DFT results

According to PBEsol, the band of the antisymmetric C-H stretch of CH2 bonded to C and Si (mixed with the antisymmetric C-H stretch of CH2 bonded to two C; one mode per cell) at the reacting site after the step Si-H* + Si(nPr)(OMe)3 → Si-Si(nPr)(OMe)2* + MeOH on H–Si(100)(2×1) with one Si–H bond per dimer atom (computational cell 1.2 nm² in area) (remark: the product may have lower forms) has a harmonic frequency ω of 2983 cm-1.